DFT results

[r2SCAN meta-GGA] ordered Ba0.75Sr0.25MoO4 in P1 (remark: signs depend on the cell's orientation): ionic Pockels tensor component r33^ion = 0.18 pm/V, ionic Pockels tensor component r61^ion = -0.18 pm/V, ionic Pockels tensor component r12^ion = -0.15 pm/V, ionic Pockels tensor component r23^ion = -0.14 pm/V, ionic Pockels tensor component r42^ion = -0.13 pm/V, ionic Pockels tensor component r22^ion = 0.11 pm/V
[r2SCAN meta-GGA] ZrSnO4 in I-4m2 (remark: signs depend on the cell's orientation): ionic Pockels tensor component r51^ion = 2.88 pm/V, ionic Pockels tensor component r13^ion = 1.53 pm/V
[r2SCAN meta-GGA] PbB2O3F2 in P31m (remark: signs depend on the cell's orientation): ionic Pockels tensor component r33^ion = 5.96 pm/V, ionic Pockels tensor component r13^ion = 1.70 pm/V, ionic Pockels tensor component r11^ion = -0.27 pm/V, ionic Pockels tensor component r51^ion = 1.10 pm/V
[r2SCAN and r2SCAN+rVV10] ordered MgSn0.5Si0.5As2 in I-4 (remark: signs depend on the cell's orientation): ionic Pockels tensor component r63^ion = -0.54 pm/V, ionic Pockels tensor component r41^ion = -0.41 pm/V, ionic Pockels tensor component r51^ion = 0.00 pm/V, ionic Pockels tensor component r13^ion = -0.16 pm/V
[r2SCAN meta-GGA] Zn3BeO4 in Pmn21 (remark: signs depend on the cell's orientation): ionic Pockels tensor component r33^ion = -0.84 pm/V, ionic Pockels tensor component r13^ion = 0.68 pm/V, ionic Pockels tensor component r23^ion = 0.59 pm/V, ionic Pockels tensor component r42^ion = 0.43 pm/V, ionic Pockels tensor component r51^ion = 0.37 pm/V
[r2SCAN meta-GGA] CuAu-ordered Ga0.5Al0.5As in P-4m2 (remark: signs depend on the cell's orientation): ionic Pockels tensor component r13^ion = -0.69 pm/V, ionic Pockels tensor component r51^ion = -0.75 pm/V
[r2SCAN meta-GGA] half-Heusler ScNiSb (remark: signs depend on the cell's orientation): ionic Pockels tensor component r41^ion = -0.74 pm/V
[r2SCAN and r2SCAN+rVV10] Ba2YInSe5 in Cmc21 (remark: signs depend on the cell's orientation): ionic Pockels tensor component r51^ion = 0.32 pm/V, ionic Pockels tensor component r13^ion = 0.38 pm/V, ionic Pockels tensor component r23^ion = -0.73 pm/V, ionic Pockels tensor component r42^ion = -0.62 pm/V, ionic Pockels tensor component r33^ion = 0.00 pm/V
[r2SCAN and r2SCAN+rVV10] beta-AgI in P63mc (remark: signs depend on the cell's orientation): ionic Pockels tensor component r33^ion = -3.41 pm/V, ionic Pockels tensor component r13^ion = 1.84 pm/V, ionic Pockels tensor component r51^ion = 1.64 pm/V
[r2SCAN meta-GGA] ordered inverse spinel magnesium orthotitanate (remark: signs depend on the cell's orientation): ionic Pockels tensor component r41^ion = -0.34 pm/V
[r2SCAN meta-GGA] CaMgTi2O6 in R3 (remark: signs depend on the cell's orientation): ionic Pockels tensor component r33^ion = 0.49 pm/V, ionic Pockels tensor component r11^ion = 0.57 pm/V, ionic Pockels tensor component r13^ion = -0.67 pm/V, ionic Pockels tensor component r51^ion = 0.61 pm/V, ionic Pockels tensor component r41^ion = 0.43 pm/V, ionic Pockels tensor component r22^ion = 0.11 pm/V
[r2SCAN and r2SCAN+rVV10] AgCu2NbSe4 in P-42m (remark: signs depend on the cell's orientation): ionic Pockels tensor component r41^ion = -0.21 pm/V, ionic Pockels tensor component r63^ion = -0.19 pm/V